Computed values

When PbSnO2Se in #107 is calculated with DFT-PBEsol, the atomic volume is 17.5 Å³ per atom.